Simulation summary

Calculations on Ni2Co3Pd (P-6m2, no. 187) (-1.5% biaxial strain in the (11-20) plane, other dimensions held) with vdW-DF-C09 yield a theoretical band gap of 0.00 eV.
With SCAN+rVV10, we obtain for GeSi2 (P-3m1) (+3% biaxial strain in the (0001) plane, other dimensions held) an E(ε) − E(0) of 24.57 meV per atom and an average of the two in-plane principal stresses (tension taken as positive) of 6.120 GPa.
Calculations on SrZrSi2O7 (C2, no. 5) (+2% biaxial strain in the (001) plane) with GGA-PBEsol (remark: without LO-TO splitting) yield a highest phonon wavenumber at q = 0 (without LO–TO splitting) of 944 1/cm.
With rev-vdW-DF2, we obtain for Ca6PtAg (Amm2) a lowest q = 0 optical phonon frequency ν_opt (minus sign if imaginary) of 54.45 1/cm.